## breakdown of CHC(O)CCO already adsorbed on iridium (211) into CHC(C)O* and CO*
optB88-vdW//rev-vdW-DF2 results
remark: not checked against measurements
ΔE_rxn (species adsorbed separately): -1.75 eV

## amorphous InGaZnO4 of low density (5.53 g/cm³), O atom (bonded to 2 In and 1 Zn at 1.97 to 2.07 Å), defect-free, quenched sample 8
HSE06 on r2SCAN geometries results
remark: such values missed their lab check; a learned potential made the glass
¹⁷O NMR quadrupolar coupling parameter C_Q: 5.31 MHz